According to r²SCAN+U, MoNiO₃ (R3c, no. 161) has an enthalpy of formation of -1.64 eV atom⁻¹.

At the r²SCAN level, CaNF (P2/m) shows an enthalpy of formation of -2.33 eV atom⁻¹.